{"formula": "H3O⁺-assisted B–O bond scission by aqueous H3PO4 in the B(OH)F–OSi(OH)3 cluster model of borosilicate glass", "case": "microsolvated by 3 additional H2O, c(preassociated etchant) = 1 mol/L, associative path", "xc": "LC-ωPBE-D3(BJ)/SMD//B3LYP-D4", "remark": "this method missed its lab check; the change with temperature is unreliable", "log10 of the Eyring rate per bond in s⁻¹ (80 °C, 1 mol/L of preassociated etchant)": 3.1, "log10 of the Eyring rate per bond in s⁻¹ (160 °C, 1 mol/L of preassociated etchant)": 3.0}
{"formula": "aqueous cleavage of the Si-Si bond of SiH-Si at a corner of a ten-atom cage cut from silicon and capped with H, as on a (111) face (a cluster model of silicon) by water (helped by NH3)", "case": "explicit solvation by 3 extra waters, 1 molar etchant, direct channel, not via an adduct", "xc": "PBE0-D3(BJ)/SMD//B3LYP-D4", "remark": "this method missed its lab check; the change with temperature is unreliable", "log10 of the Eyring rate per bond in s⁻¹ (80 °C, 1 mol/L of etchant)": -1.0}
{"formula": "the aqueous cleavage of the Ge-O bond of GeF3-OSi(OH)3 (a cluster model of a silicate of Ge) by HF2⁻", "case": "3 further explicit waters, etchant at 1 mol/L, associative path", "xc": "ωB97M-V/C-PCM//B3LYP-D4", "remark": "this method missed its lab check; the change with temperature is unreliable", "log10 of the Eyring rate per bond in s⁻¹ (80 °C, 1 mol/L of etchant)": 7.9}
{"formula": "aqueous-phase scission of the tin–oxygen bond in Sn(OH)3-OSn(OH)3 (a molecular model for SnO2) by the F⁻ ion", "case": "3 added explicit waters, c(etchant) = 1 mol/L, via initial addition of the new group to the metal", "xc": "PBE0-D3(BJ)/SMD//B3LYP-D4", "remark": "this method missed its lab check; the change with temperature is unreliable; the metal has fewer neighbors than in many solids, so may react far more easily than its film; the metal may hold too few waters; ωB97M-V's barriers on metals are below measured ones; forms with a further bridge, which can be much lower, were left out", "log10 of the Eyring rate per bond in s⁻¹ (80 °C, 1 mol/L of etchant)": 6.4}
{"formula": "gallium silicate model compound SiF3-OGa(OH)2(H2O) undergoing Si–O cleavage by HF in aqueous medium", "case": "extra explicit waters: 3, etchant: 1 M, mechanism: associative", "xc": "ωB97M-V/C-PCM//B3LYP-D4", "remark": "this method missed its lab check; the change with temperature is unreliable; the metal has fewer neighbors than in many solids, so may react far more easily than its film; the metal may hold too few waters; forms with a further bridge, which can be much lower, were left out", "log10 of the Eyring rate per bond in s⁻¹ (80 °C, 1 mol/L of etchant)": 7.3}
{"formula": "reaction of aqueous F⁻ with the B(NH2)2–NHB(NH2)2 cluster (BN model) breaking the B–N bond", "case": "extra explicit waters: 3, etchant: 1 M, mechanism: associative", "xc": "LC-ωPBE-D3(BJ)/SMD//B3LYP-D4", "remark": "this method missed its lab check; the change with temperature is unreliable", "log10 of the Eyring rate per bond in s⁻¹ (80 °C, 1 mol/L of etchant)": -7.7}
{"formula": "the aqueous cleavage of the Si-O bond of SiF3-OSi(OH)3 (a cluster model of SiO2) by acid hydrolysis with H3O⁺", "case": "no further explicit waters, etchant at 1 mol/L, associative path", "xc": "ωB97M-V/C-PCM//B3LYP-D4", "remark": "this method missed its lab check; the change with temperature is unreliable; with so few waters the barrier may be far off", "log10 of the Eyring rate per bond in s⁻¹ (80 °C, 1 mol/L of etchant)": -1.5, "log10 of the Eyring rate per bond in s⁻¹ (160 °C, 1 mol/L of etchant)": 0.1}
{"formula": "the aqueous cleavage of the Si-O bond of Si(OH)3-OTi(OH)3 (a cluster model of a silicate of Ti) by H3PO4", "case": "3 further explicit waters, etchant at 1 mol/L, associative path", "xc": "PBE0-D3(BJ)/SMD//B3LYP-D4", "remark": "this method missed its lab check; the metal has fewer neighbors than in many solids, so may react far more easily than its film; the metal may hold too few waters; forms with a further bridge, which can be much lower, were left out", "log10 of the Eyring rate per bond in s⁻¹ (25 °C, 1 mol/L of etchant)": 1.4}